Calculated properties

r²SCAN gives the (110) surface of MgHfIr2 (Fm-3m) a surface energy σ of 2.3 J m⁻². r²SCAN predicts that Ti3Ge (Cmcm) has a mass per unit volume of 5.38 g cm⁻³, a decomposition energy ΔEd (compound minus competing phases) of 61 meV/atom, a cohesive energy per atom of 4.91 eV/atom and a density of states at the Fermi level of 0.96 per eV per atom. r²SCAN predicts that a (10-11)-oriented surface of Fe6Si2P (P-62m, hexagonal) has a vacuum work function of 4.3 eV. r²SCAN predicts that Ta2LaCsO7 (Pmc21, orthorhombic) has a volume per atom of 16 Å3/atom. r²SCAN gives the (110) surface of Nd2Ti2O7 (Fd-3m) (remark: 4f levels left out) an ionization potential of 5.7 eV. PBEsol gives a neutral N vacancy in ZrUN2 (R-3m, rhombohedral) (N-rich) a ΔEf of 4.3 eV. r²SCAN predicts that Al6Tl4SiS13 (I-4c2, tetragonal) has a volume per atom of 27 Å3/atom. r²SCAN predicts that Mg2Ru4Al3 (I4/mmm) has an enthalpy of formation of -0.4 eV/atom. r²SCAN gives Ge11Si5O32 (Cmmm, orthorhombic) a depth of the hole polaron level of 0.79 eV and an energy gain upon hole self-trapping of 0.20 eV. r²SCAN predicts that Sn5In10Zr3Sc2 (F222, orthorhombic) has an enthalpy of formation of -0.3 eV/atom. r2SCAN+U predicts that CoRb2Te3O12 (R-3m, rhombohedral) has a K0 of 124 GPa. r²SCAN gives IrCo3Ge6Te2 (P1, triclinic) a K0 of 110 GPa. BEEF-vdW gives ScAg3 (I4/mmm) (compare: mixture) a BEEF-vdW formation energy of -0.171 eV/atom, a BEEF-vdW ensemble standard deviation of the formation energy of 0.083 eV/atom, an ensemble error estimate for the energy with respect to the mixture of competing phases of 6 meV/atom and a fraction of the ensemble in which it is lower in energy than the mixture of competing phases of 0.00 %. r²SCAN predicts that Ga2TaTi2C2 (P-3m1, trigonal) has a volume per atom of 14 Å3/atom. PBE0 gives BaCa(O2)2 (P-1) (no spin) a computed Eg (direct) of 5.73 eV and a mass per unit volume of 4.49 g cm⁻³. r2SCAN+rVV10 gives InTa16Se7 (P4mm, tetragonal) an enthalpy of formation of -0.4 eV/atom. r²SCAN gives WTi4Ge5Sb5 (Fmmm, orthorhombic) a K0 of 97 GPa. r²SCAN gives Cu2GeI4 (P-3m1, trigonal) a mass per unit volume of 5.27 g cm⁻³, a decomposition energy ΔEd (compound minus competing phases) of 10 meV/atom and a cohesive energy per atom of 2.63 eV/atom. When LiF (Fm-3m) is measured, the bulk modulus is 67.1 GPa. r²SCAN gives LiF a K0 of 78 GPa. Experiment gives AgAsS2 (R-3) a density of 4.77 g/cm³ (trechmannite, synthetic, X-ray density). r2SCAN+rVV10 gives AgAsS2 (R-3, rhombohedral) a mass per unit volume of 4.52 g cm⁻³, a decomposition energy ΔEd (compound minus competing phases) of 107 meV/atom and a cohesive energy per atom of 3.17 eV/atom. r²SCAN predicts that a (170)-oriented surface of CrLaSi2 (Cmcm, orthorhombic) has a surface energy σ of 1.3 J m⁻². r²SCAN predicts that Nb2GaLiO4 (P63/mmc, hexagonal) has an enthalpy of formation of -2.3 eV/atom. r²SCAN gives a (111)-oriented surface of Ta29BiN50 (Amm2, orthorhombic) (remark: may be polar) a surface energy σ of 1.6 J m⁻². r²SCAN predicts that a (40-41)-oriented surface of Ta7Hf9N24 (R-3, rhombohedral) has an ionization potential of 5.5 eV.